DFT results

BeCs4As2 (R-3m, #166) | GGA-PBEsol | average volume per atom 41.2 A^3/atom